We ran rev-vdW-DF2 on Ru(chd)(CO)3 adsorbed on Ru(10-15) precovered with 5.9 NH per nm² (1.69 nm² cell, chd: 1,3-cyclohexadiene) (remark: this method missed its lab check on clean surfaces; the layer rearranges into a higher form than its reference, and a lower one may exist; an adsorbed state may be short-lived; the search may have missed a lower arrangement of the layer) and found that its adsorption energy (negative if bound) is -2.73 eV.
When the product-side complex on the gas-phase silylation pathway from SnCl2 + SiHCl3 to Sn(SiCl3)Cl + HCl (spin singlet) is calculated with ωB97X-D3(BJ), the Sn-Cl distance (bond that the reaction breaks) is 2.90 Å, the Sn-Cl Mayer bond order (bond that the reaction breaks) is 0.28, the H-Si distance (bond that the reaction breaks) is 2.96 Å, the H-Si Mayer bond order (bond that the reaction breaks) is 0.00, the Sn-Si distance (bond that the reaction forms) is 2.63 Å and the Sn-Si Mayer bond order (bond that the reaction forms) is 0.86.
We ran TASK on a Si dangling bond (backed by one Ge, one O and one Si) with Sb in place of the Si near the interface of SiO2 on Si0.5Ge0.5(001) strained to Si (0.7 angstroms inside the Si0.5Ge0.5 from interface 2) (remark: one site in one model; one charge is only metastable; the same calculation in HSE06 missed its lab check) and found that its transition level above valence band of Si0.5Ge0.5 (0/-1) is 1.64 eV, its transition level above valence band of Si0.5Ge0.5 (0/-2) is 1.41 eV and its transition level above valence band of Si0.5Ge0.5 (-1/-2) is 1.18 eV.
We ran hybrid DFT (HSE06) on vanadium (V, which isn't a vacancy) on Si's site in zinc-blende SiGe (F-43m) (an ordered alloy, charge -1, spin 1, about Td symmetry, nucleus: Si with 4 Ge at 2.39 to 2.41 Å, 3.94 Å from the atom with the most spin, mean of 12 alike) (remark: the isotropic part lacks core polarization) and found that its isotropic ²⁹Si hyperfine coupling a is -7.52 MHz and its axial ²⁹Si hyperfine coupling b (A∥ = a + 2b) is -0.32 MHz.